Simulation summary

With PBEsol, we obtain for intermetallic VAu (P4/mmm) a V/N of 14.9 Å^3/atom.

With PBEsol0+SOC, we obtain for Cd2Hg3STe4 (Cm) a V/N of 31.6 Å^3/atom.